Calculated properties

Within r²SCAN, tetragonal TbMn4Si2 (space group P42/mnm, tetragonal) is found to have an E_f of -0.49 eV atom⁻¹.

Within r2SCAN+rVV10, trigonal RbK3(TeO3)2 (space group P3, trigonal) is found to have an E_f of -1.69 eV atom⁻¹.